Calculated properties

Task: estimate the WC result for the (010) surface of Ni3Te2 (P21/m) (11.5 Å film).
Answer: D(E) averaged from about 0.2 eV below to about 0.2 eV above EF 0.970 states/eV per atom

Q: What does r2SCAN meta-GGA give for the (010) surface of PtNiGe2 (Pmn21) (16.7 Å film)?
A: The D(E) averaged from about 0.2 eV below to about 0.2 eV above EF is 0.396 states/eV per atom.

Task: estimate the WC result for ThCr2Si2-type LaPd2As2(100) surface (8.7 Å thick).
Answer: D(E) averaged from about 0.2 eV below to about 0.2 eV above EF 0.522 states/eV per atom

Task: estimate the r2SCAN meta-GGA result for the (100) surface of Re2Ni4GaAl (C2/m) (7.1 Å film).
Answer: D(E) averaged from about 0.2 eV below to about 0.2 eV above EF 1.228 states/eV per atom